## amorphous Co₆₅Mo₃₅ (a-Co₆₅Mo₃₅), melt-quenched, begun with parallel moments
r2SCAN on PBEsol geometries results
remark: this functional tends to overestimate metals' moments; a learned potential made the glass
electronic DOS N(εF) per atom: 0.98 states/(eV atom)

## amorphous In-Ga-Zn oxide (In:Ga:Zn = 3:2:1), Ga atom (bonded to 4 O; 3.71 Å from the defect) at interstitial H (charge +1; as a hydroxyl; nearest metals Zn at 2.4 Å, In at 2.6 Å, Zn at 2.8 Å, Ga at 3.2 Å and Ga at 3.4 Å)
DFT-r2SCAN results
remark: not checked against measurements; a learned potential made the glass; without the cell's charged background, about 0.2 eV higher per unit of positive charge; with the core hole its sign may differ
Ga 1s binding energy shift in the initial-state approximation, relative to the Ga mean in the pristine film: 0.49 eV
change in the atom's initial-state Ga 1s binding energy on introducing the defect: 0.01 eV

## amorphous Ga-Zn oxide (Ga:Zn = 2:1), Zn atom (bonded to 4 O; 2.58 Å from the defect) at interstitial H (charge -1; as a hydroxyl; nearest metals Ga at 2.5 Å, Zn at 2.6 Å, Ga at 2.7 Å, Zn at 2.7 Å and Zn at 2.9 Å)
HSE06 on r2SCAN geometries results
remark: such values missed their lab check; a learned potential made the glass; metals trap two of the electrons; includes a lasting rearrangement of the glass
zinc-67 quadrupolar coupling C_Q: -10.8 MHz

## amorphous ternary oxide containing indium and gallium in a mole ratio of 1 to 5, In atom (bonded to 6 O; to 5 O without the defect; 2.57 Å from the defect) at interstitial H (charge +1; as a hydroxyl; nearest metals Ga at 2.5 Å, In at 2.6 Å, Ga at 2.6 Å, In at 2.6 Å and Ga at 2.7 Å)
DFT-r2SCAN results
remark: such values missed their lab check, which had only other elements; a learned potential made the glass
¹¹⁵In NMR quadrupolar coupling parameter C_Q: 212 MHz
η (EFG): 0.36

## reaction AlH3(N(CH3)3)* → AlH3* + N(CH3)3* on Al/Co-terminated CoAl(110) precovered with 14.3 Al per nm², 0.91 nm² cell
harmonic transition-state theory on r2SCAN+rVV10//rev-vdW-DF2 results
remark: the same calculation in rev-vdW-DF2 missed its lab check on clean surfaces' barriers; the slab's lower magnetic state isn't used; may be too fast, as any rise to the separated fragments isn't counted
log10 of the forward rate constant in s⁻¹ at 200 °C: 5.3
log10 of the forward rate constant in s⁻¹ at 300 °C: 6.8
log10 of the forward rate constant in s⁻¹ at 400 °C: 8.0
reactive sticking coefficient at 300 °C (log10): 0.0

## α-Al2O3 in R-3c, W on Al's site, net spin 1 μB at charge -2 and 0 μB at charge -3
DFT-HSE06 results
remark: one charge is never the lowest (negative U); a lower state was found; such values missed their lab check
reorganisation energy λ for q = -2, starting at the q = -3 equilibrium geometry: 1.73 eV
reorganisation energy λ for q = -3, starting at the q = -2 equilibrium geometry: 1.58 eV

## the gas-phase dissociation Ge(NH2)(dmamp)⁻ (rearranged) → Ge(dmamp)⁻ (rearranged) + NH2, dmamp: 1-dimethylamino-2-methyl-2-propoxo
ωB97M-V//ωB97X-D3(BJ) results
remark: not checked against measurements; the ion is at best metastable; a dipole-bound anion wouldn't show in this basis
energy change on dissociation at 0 K: 3.04 eV

## Ir(CH₂CHCH₂)₃(ads) → Ir(CH₂CHCH₂)₂(CH₂CHCH)(ads) + H(ads) on Ir(211) at an O precoverage of 7.7 nm⁻², 1.82 nm² cell
r2SCAN+rVV10//rev-vdW-DF2 results
remark: the same calculation in rev-vdW-DF2 missed its lab check on clean surfaces' barriers; it binds differently on the clean surface
TS energy shift, covered minus clean surface, gas-referenced: 3.78 eV

## α-cristobalite SiO2(101) with 4.9 single silanols per nm², reaction O-WCl4* + BH3 → O-WHCl3* + BH2Cl (ligand swap with a co-reactant; following O-H* + WCl5 → O-WCl4* + HCl; the grafted W is bonded to one O and one OH of the surface), 1.63 nm² cell
transition-state theory on HSE06-D3(BJ)//r2SCAN+rVV10 results
remark: not checked against measurements; a lower path may exist; the products lie above the transition state
log k (base 10, s⁻¹) referenced to the adsorbed state, T = 100 °C: 4.9
log k (base 10, s⁻¹) referenced to the adsorbed state, T = 200 °C: 6.9
log k (base 10, s⁻¹) referenced to the adsorbed state, T = 300 °C: 8.3
log k (base 10, s⁻¹) referenced to the adsorbed state, T = 400 °C: 9.2

## MoSSe bilayer at 50% of the way from AbA BcB to AbA CaC stacking, upper layer S-Mo-Se and lower layer Se-Mo-S (bottom to top), at -4% biaxial strain, sites lettered from the bottom, anions in capitals
rev-vdW-DF2 results
remark: not checked against measurements; sensitive to the choice of valence shells
energy relative to AbA BcB stacking: 15.15 meV per unit cell
interlayer separation measured between the facing planes of atoms: 3.154 angstrom

## SiH₂I on dmap-precovered Ni/Si-terminated NiSi(111) (1.9 dmap/nm²), 1.54 nm² cell, dmap: 1-dimethylamino-2-propoxide
rev-vdW-DF2 results
remark: the layer has a lower arrangement that the search missed
shortest bond from adsorbate Si to surface Si: 2.34 angstrom
Si–H bond distance in the adsorbate: 1.50 angstrom
Si–I bond distance in the adsorbate: 2.53 angstrom

## the reactant complex of the gas-phase ligand exchange TaH2(CH3)Cl2 + AlH3 → TaH3Cl2 + AlH2(CH3), singlet
ωB97M-V//ωB97X-D3(BJ) results
remark: not checked against measurements
enthalpy at 298 K with respect to the infinitely separated reactants: -144.0 kJ/mol

## amorphous ternary oxide containing indium and zinc in a mole ratio of 1 to 1, Zn atom (bonded to 4 O; 3.18 Å from the defect) at interstitial H (charge -1; as a hydroxyl; nearest metals Zn at 2.5 Å, Zn at 2.6 Å, Zn at 2.7 Å, In at 2.9 Å and Zn at 3.2 Å)
HSE06 on r2SCAN geometries results
remark: such values missed their lab check; a learned potential made the glass; it may ionize in a larger cell; metals trap two of the electrons, and in HSE06 such forms are almost never as stable as charge +1
zinc-67 quadrupolar coupling C_Q: 20.1 MHz

## lone Co adatom at a step of Rh(100) whose edge runs along a close-packed row
transition-state theory on r2SCAN+rVV10 with PBEsol's prefactor results
remark: this method missed its lab check on barriers; the program warned about an electronic state; the slab's magnetism may be an artefact
k_terrace per path for hopping (T = 25 °C): 0.011 s⁻¹
k_terrace per path for hopping (T = 100 °C): 9.2 s⁻¹
k_terrace per path for hopping (T = 250 °C): 19000 s⁻¹
k_terrace per path for hopping (T = 400 °C): 1.3e+06 s⁻¹

## a-In–Ga–Zn–O with cation ratio In:Ga:Zn = 1:4:1, O vacancy with one H 3.7 Å away (charge 0; as H on metal; the missing O was bonded to 3 Ga; the metals nearest to the vacant site are Ga at 1.5 Å, Zn at 2.1 Å, Ga at 2.6 Å, Ga at 3.1 Å and In at 4.0 Å)
LAK on r2SCAN geometries results
remark: not checked against measurements; a learned potential made the glass; this form is never the stable one in HSE06
rms width of the whole ESR spectrum from In, Ga and H hyperfine coupling: 49.9 mT
overall ESR hyperfine broadening from In, Ga and H nuclei (standard deviation σ, single dominant nucleus excluded): 5.7 mT
participation ratio P of the spin distribution (~170-atom cell, whole cell = 1): 0.039

## amorphous ternary oxide containing indium and zinc in a mole ratio of 1 to 3, Zn atom (with a share of the trapped electrons; neighbours O at 1.92, 1.99 and 2.13 Å; nearest metal Zn at 2.39 Å; 1.83 Å from the defect) at an O vacancy with one H 3.9 Å away (charge -1; as H on metal; the missing O was bonded to 1 In and 3 Zn; the metals nearest to the vacant site are Zn at 1.5 Å, Zn at 1.7 Å, Zn at 1.8 Å, Zn at 2.6 Å and Zn at 2.9 Å)
LAK on r2SCAN geometries results
remark: such values missed their lab check; a learned potential made the glass; metals trap two of the electrons, and in HSE06 such forms are almost never as stable as charge +1
zinc-67 quadrupolar coupling C_Q: 25.2 MHz
η (EFG): 0.68